compound  space group  system  theory  remark  result
Ni₅Al₆  Immm  (100) face, no spin  DFT-r2SCAN  -  vacuum work function 4.8 eV
Mg₃Mo₇O₂₄  R3̄c  -  r²SCAN+U  -  calculated density 3.44 g/cm^3; E_compound − E_competing phases 92 meV/atom
Cu₆PtO₈  P1̄  -  DFT-r2SCAN  -  G-modulus 47 GPa; elastic modulus 126 GPa
SnS2  P-3c1  -  r²SCAN+rVV10  -  volume 24 Å^3/atom
PrFeGe₂O₇  P2₁/c  -  r²SCAN+U  4f moments left out  magnetization M 0.0 μB/atom
AgHg₂BSe₄  I4̄  -  HSE06+D3  -  calculated minimum vertical gap between the valence and conduction bands 0.77 eV; calculated E_gap with SO coupling 0.66 eV; calculated density 7.53 g/cm^3; E_compound − E_competing phases 36 meV/atom
MgGa₂GeN₄  Pmn2₁  (110) face  DFT-r2SCAN  -  surface energy 1.7 J/m2
RbPb₂BiSe₄  Pmm2  -  HSE06 with spin-orbit coupling  -  minimum direct gap minus fundamental gap from HSE06 with spin-orbit coupling 0.30 eV; SOC-induced band gap narrowing (HSE06) 0.39 eV
Ca₂LaN₂  P3̄m1  -  r²SCAN+rVV10  -  calculated density 3.74 g/cm^3; E_compound − E_competing phases 22 meV/atom; cohesive energy of the solid 4.82 eV/atom; D(EF) 0.17 per eV per atom
CsBiO₃  C2/m  no spin  r²SCAN+rVV10  -  volume 21 Å^3/atom
Mg₆ZrO₈  Fm3̄m  -  DFT-r2SCAN  -  G-modulus 98 GPa; elastic modulus 237 GPa
HfSnO₄  Pmma  (100) face  DFT-r2SCAN  -  ionization potential 7.5 eV
Ga₄Si₉P₁₀Te₃  Pm3̄  -  a learned potential, on slabs that it relaxed and DFT didn't  -  mean surface energy γ of the equilibrium morphology (slabs relaxed by ML force field, not by DFT) 0.67 J/m2; Wulff area fraction of the main facet family from slabs relaxed with a machine-learning potential but not with DFT 77 %; Wulff shape flatness (MLIP-relaxed slabs, no DFT relaxation) 1; elongation of the equilibrium crystal shape from slabs relaxed with a machine-learned potential rather than DFT 1; sphericity Ψ of the Wulff construction from slabs optimized with a machine-learned interatomic potential and not with DFT 0.96
CeNi3  Immm  -  DFT-r2SCAN  -  G-modulus 32 GPa; elastic modulus 89 GPa
Sr₄GeS₂  I4₁/amd  (112) face  DFT-r2SCAN  -  ionization potential 2.6 eV
Bi12MoSb11Te36  P1  -  r²SCAN+rVV10  -  volume 34 Å^3/atom
PbTcO3  R-3c  -  DFT-r2SCAN  -  max. atomic moment 1.53 Bohr magnetons; Js 0.00 T; energy gain of the FM state over the most stable alternative spin configuration -316 meV per magnetic atom
SrCaHf2O6  Pmc21  -  DFT-r2SCAN  -  formation enthalpy -3.6 eV/atom
Ca₅Al₆V₄O₂₄  C2  (110) face  DFT-r2SCAN  perhaps lowered by a distortion  surface energy 0.8 J/m2
MgCuP  Pnma  -  r²SCAN+rVV10  -  magnetization M 0.0 μB/atom
MnFe₂Ge₂  Pmma  -  DFT-r2SCAN  -  bulk modulus 111 GPa
LiHf₃Al₂  Fd3̄m  -  DFT-r2SCAN  -  formation enthalpy -0.2 eV/atom
Pb2HfO4  P42/mbc  -  r²SCAN, with faces that a learned potential relaxed and DFT didn't  -  energy of formation of a 5 nm nanocrystal based on surface slabs optimised with an ML potential instead of DFT -2.229 eV/atom
Fe2MnAl  I4/mmm  -  DFT-r2SCAN  -  calculated density 6.36 g/cm^3; E_compound − E_competing phases 86 meV/atom; cohesive energy of the solid 4.14 eV/atom; D(EF) 0.73 per eV per atom